Simulation summary

hybrid DFT (HSE06) gives Ag2CdF8Ga (P2/m, no. 10) a calculated least direct gap of 0.97 eV.
hybrid DFT (HSE06) gives MgSc2V2O8 (C2) a calculated least direct gap of 2.91 eV.
hybrid DFT (HSE06) predicts that Ni(SeO3)2 (P21/c) has a calculated least direct gap of 2.54 eV and a calculated band gap with spin-orbit coupling of 2.33 eV.
DFT (r2SCAN) predicts that CrLa2O2Se2 (P-1, no. 2) has a calculated least direct gap of 1.04 eV.